Calculated properties

crystal & symmetry & case & theory & remark & result & experiment \\
\hline
Co4PtPd4 & I4/mmm & - & EAM (force field) & without LO-TO splitting & highest phonon wavenumber at q = 0 (without LO–TO splitting) 238 1/cm & - \\
MnAu$_{9}$Cu$_{2}$ & P4/mmm & - & PBEsol+DMFT & - & max. long-lived d moment (PM state) 3.957 Bohr magnetons; largest instantaneous d-shell magnetic moment 4.032 Bohr magnetons & - \\
Mg$_{2}$Cd$_{5}$STe$_{6}$ & Cm & - & GGA-PBEsol & - & formation energy per atom -0.54 eV atom⁻¹ & - \\
Heusler MnCo2Si & Fm-3m & +1.6% biaxial strain in the (001) plane, other dimensions held & WC & - & magnetic moment per atom 1.25 μB/atom & unstrained MnCo2Si (Fm-3m): saturation moment per atom = 1.27 μB \\